First-principles data

We ran DFT-PBEsol on the (100) surface of Sr2ZrTiO6 in I4/m (11.2 Å film) and found that its VBM depth below vacuum is 6.18 eV.